Crystal  Symmetry  Functional  Result
Sr4P2Te  Fd-3m  r2SCAN+rVV10  elastic stiffness C11 35.1 GPa; elastic stiffness C12 31.5 GPa; elastic stiffness C44 12.1 GPa
KBeAs  Pnma  r²SCAN  effective mass of electrons 1.00 m_e